Computed values

compound & case & functional & remark & result \\
\hline
substitutional S on the Co site at the Σ3 (112)[1-10] symmetric tilt grain boundary in CoSi$_2$ (fluorite structure) & solute on the most highly compressed Co site, 1.04 nm² of boundary per solute atom & r2SCAN meta-GGA & not checked against measurements & E$_{seg}$ vs. substitutional solute in bulk CoSi$_2$ (E$_{seg}$ < 0: segregation favored) 0.75 eV \\
Mo substituting for Si at the coincidence interface of Si-terminated CoSi2(111) with Ta-terminated WC-type TaN(0001) & one solute atom per 0.86 nm², matched at 7:12 surface cells, rotated by 10.9°, TaN strained by -2.2% and -2.2% & DFT (PBEsol) & not checked against measurements; an idealized interface, with no sites tried inside the TaN; may depend strongly on the coverage; the solute relaxes over 1 Å off that site & ΔE$_{seg}$ for the lowest-energy segregation site, bulk CoSi$_2$ substitutional reference (negative = attractive) -0.55 eV \\